First-principles data

When KNiRhCl₆ [#162] is calculated with DFT (PBEsol), the largest local magnetic moment (spin contribution) is 1.232 μB and the E − E(P312 ordering) is 69.67 meV atom⁻¹.

When CaAgAs [P-6m2] is calculated with PET-OMAD-S (machine-learned potential), the Hill shear modulus is 27.42 GPa, the modulus of elasticity (Hill average) is 71.21 GPa, the C11 is 135.1 GPa, the C12 is 68.32 GPa, the C13 is 22.64 GPa and the C33 is 75.43 GPa.

When ZrMnIrSn [#216] (on the lattice of TiMnIrSn) is calculated with MACE-MPA-0 (machine-learned potential), the Hill shear modulus is 51.66 GPa, the modulus of elasticity (Hill average) is 145.2 GPa, the C11 is 267.7 GPa, the C12 is 249.6 GPa, the C44 is 132.1 GPa and the Poisson's ratio (Hill) is 0.405.

When V₇Ir [#139] is calculated with DFT (r2SCAN), the ΔEf is -0.31 eV per atom.

We ran SCAN on Ni2ZrSnO6 [R3] (spins ferromagnetic) and found that its calculated band gap is 2.48 eV.

We ran HSE03 on C₄N₅Se₃ [#2] (+2% biaxial strain in the (001) plane, other dimensions held) and found that its calculated band gap is 0.00 eV.

We ran DFT (PBEsol) on Sr₁₂Ag₂AlIn [#65] and found that its V/N is 40.7 Å3/atom.

When cinnabar-type mercury selenide (+2.4% shear strain between [11-20] and [1-100]) is calculated with GW (G0W0 from HSE06), the calculated smallest valence-to-conduction band gap at the same k-point is 1.762 eV and the median optical transition energy is 4.542 eV. Experiment gives unstrained HgSe (F-43m) a band gap of 0.0 eV (zero-gap material).